Computed values

We ran optB88-vdW//rev-vdW-DF2 on Al(CH3)_ads + H_ads → Al_ads + CH4_ads on the (111) surface of platinum (remark: the same calculation in rev-vdW-DF2 missed its lab check) and found that its activation energy Ea (reference: reactants adsorbed separately) is 1.50 eV.
When CCCHCHO* + O* → CCCHCO* + OH* on Ir(100) is calculated with optB88-vdW//rev-vdW-DF2 (remark: the same calculation in rev-vdW-DF2 missed its lab check), the activation energy Ea (reference: reactants adsorbed separately) is 1.41 eV.
When the reaction RuCp2* + O* → Ru(cyclo[CCHCHCHCH])(Cp)* + OH* on Ru(0001) precovered with 10.1 O per nm² (surface cell area 1.59 nm²) is calculated with RPBE//rev-vdW-DF2 (remark: the barrier may be too high, as the path starts above the reactants' lowest state), the activation energy Ea (reference: reactants adsorbed separately) is 1.96 eV.
We ran rev-vdW-DF2 on TiBr4* + SiI3* → TiBr3* + SiBrI3* on Si/Ti-terminated C54-phase TiSi2(131), indexed in the a < b < c setting (remark: this method missed its lab check; a reactant or product has no intact minimum; further bonds break past the saddle) and found that its activation energy Ea (reference: reactants adsorbed separately) is 1.01 eV.
We ran optB88-vdW//rev-vdW-DF2 on the reaction Ni(CH2CHCH2)(Cp)* + H* → Ni(CH2CHCH2)* + CpH* on Ni/Si-terminated NiSi(010) (axes b < a < c) (remark: the same calculation in rev-vdW-DF2 missed its lab check; the saddle is only one stage's, and another may be higher; DFT didn't follow the whole path) and found that its activation energy Ea (reference: reactants adsorbed separately) is 0.90 eV.
When chlorine-assisted abstraction CH3OH* + Cl* → CH3O* + HCl* on Rh(211) precovered with 5.6 Cl per nm² (surface cell area 1.07 nm²) is calculated with r²SCAN+rVV10//rev-vdW-DF2 (remark: the same calculation in rev-vdW-DF2 missed its lab check on clean surfaces' barriers; the slab's lower magnetic state isn't used), the activation energy Ea (reference: reactants adsorbed separately) is 1.18 eV and the reverse activation energy relative to the separately adsorbed products is 0.16 eV.